[DFT (r2SCAN)] KAuICl [#160] (remark: without LO-TO splitting): highest phonon wavenumber at q = 0 (without LO–TO splitting) = 307 cm^-1
[SCAN+rVV10] VIr3 [Pm-3m], on the lattice of TiIr3: near-Fermi-level density of states (DOS, window half-width ≈ 0.2 eV) = 0.475 states/eV per atom, average band velocity magnitude at EF = 5.262 10⁵ m/s
[DFT (r2SCAN)] Ti2MoAl [#225]: bulk resistivity at room temperature = 35.4 uOhm cm
[DFT (LDA)] SrS2O6 [#146]: formation energy from the elements = -2.05 eV per atom
[MACE-MPA-0 (machine-learned potential)] Sc2PBi [#194], at 1 GPa: lowest optical phonon frequency at Γ (imaginary shown as negative) = 56.16 cm^-1
[DFT-PBEsol] Sc3CoRuNi [I4/mmm]: mean atomic volume = 15.2 Å^3/atom
[GFN1-xTB (tight binding)] rocksalt InAs, -2% biaxial strain parallel to (001): energy relative to the unstrained structure = 14.85 meV atom⁻¹, average in-plane normal stress (+ tensile, − compressive) = -6.507 GPa
[hybrid DFT (HSE06)] InAl4Sb5 [Imm2] (remark: doubtful: it includes the strain energy of another functional's geometry): formation energy from the elements = -0.27 eV per atom